crystal  symmetry  system  method  result
CdHgSSe  R3m  +2.4% uniaxial strain along [0001], other dimensions held  PBEsol  average nearest-neighbor distance ⟨dNN⟩ 2.582 Å; shortest S nearest-neighbour distance 2.552 Å; maximum distance from S to its first-shell neighbors 2.588 Å
N8Si3Ti3  P-6, no. 174  at the lattice parameters of Zr3Si3N8  PBE  average nearest-neighbor distance ⟨dNN⟩ 1.864 Å; avg. NN distance at the Ti site (4 neighbors) 1.975 Å
MoN2W  P3m1, no. 156  uniaxially strained by +3.6% along [11-20], zero transverse strain  PBEsol  average nearest-neighbor distance ⟨dNN⟩ 2.155 Å; shortest W nearest-neighbour distance 2.127 Å; maximum distance from W to its first-shell neighbors 2.262 Å
CdMnS2  Cm  -2.4% uniaxial strain along [010], other dimensions held  PBEsol  average nearest-neighbor distance ⟨dNN⟩ 2.372 Å; shortest S nearest-neighbour distance 2.333 Å; maximum distance from S to its first-shell neighbors 2.503 Å
HfS4Sn  P-3m1, no. 164  at the lattice parameters of SnPtS4  PBE+D3(BJ)  average nearest-neighbor distance ⟨dNN⟩ 2.538 Å; avg. NN distance at the Hf site (6 neighbors) 2.526 Å
MnTiCl6  -  sheet, -2.4% biaxial strain in its plane  PBEsol  average nearest-neighbor distance ⟨dNN⟩ 2.355 Å; vertical distance between the top and bottom atoms 2.758 Å; shortest Ti nearest-neighbour distance 2.342 Å; maximum distance from Ti to its first-shell neighbors 2.342 Å
Ge2HfTi  Cmmm, no. 65  +2.25% biaxial strain parallel to (100), zero out-of-plane strain  PBEsol  average nearest-neighbor distance ⟨dNN⟩ 2.664 Å; shortest Hf nearest-neighbour distance 2.757 Å; maximum distance from Hf to its first-shell neighbors 3.150 Å
YIn4N5  I4/mmm  on the lattice of YSc4N5  r2SCAN  average nearest-neighbor distance ⟨dNN⟩ 2.255 Å; avg. NN distance at the In site (6 neighbors) 2.290 Å